Calculated properties

Within GGA-PBE, trigonal Co₂Fe (P-3m1) (remark: doubtful: it includes the strain energy of another functional's geometry) is found to have an enthalpy of formation of 0.1 eV/atom.
Within PBEsol+D3(BJ), hexagonal SnInSr (P6₃/mmc) (remark: doubtful: it includes the strain energy of another functional's geometry) is found to have an enthalpy of formation of -0.6 eV/atom.